DFT results

With r2SCAN+rVV10, we obtain for a film of I4$_{1}$/amd Sn(100) on Pm-3m NiAl(110) a work of separation of 1.57 J m-2, a shortest interatomic distance across the interface of 2.55 Å and a work function of Sn minus that of NiAl of -0.68 eV.
Calculations on a film of P4$_{2}$/mnm MgF$_{2}$(100) on Im-3m Ta(100) with r2SCAN+rVV10 (remark: this method missed its lab check) yield a static ε$_{zz}$ of the film (z along the normal) of 5.35.
Calculations on Fm-3m Co$_{2}$FeAl(111)/P6$_{3}$/mmc WSe$_{2}$(0001) with r2SCAN+rVV10 with HSE06 band edges (remark: this method failed a lab check: a barrier's change between two metals on one substrate) yield a φ$_{Bn}$ of 0.54 eV and a φ$_{Bp}$ of 0.87 eV.
With r2SCAN with HSE06 band edges, we obtain for a film of Pt$_{7}$Cu on AlP(001) (remark: this method failed its lab check) a φ$_{Bn}$ of 0.68 eV and a φ$_{Bp}$ of 1.57 eV.